DFT results

When MoGeP (space group P4/nmm) is calculated with HSE06, the bulk modulus is 185 GPa.
We ran SCAN+rVV10 on Li2MgCl4 (space group Cmmm) and found that its volume is 18.7 Å³/atom.
We ran PBEsol on hexagonal Ba₃Ca (space group P-6m2) and found that its density of states within about 0.2 eV of the Fermi level is 1.484 states/eV per atom, its Drude plasma energy (mean over directions) is 2.100 eV, its Drude plasma energy (in the basal plane) is 2.102 eV, its Drude plasma energy (along c) is 2.096 eV, its resistivity times mean free path, ρλ (mean over directions) is 29.59 10⁻¹⁶ Ω m² and its resistivity times mean free path, ρλ (in the basal plane) is 29.70 10⁻¹⁶ Ω m².
We ran MACE-MPA-0 (machine-learned potential) on monoclinic GaAl₃N₂P₂ (space group Pm) (uniaxially strained by +3% along [001]) and found that its volume is 15.2 Å³/atom.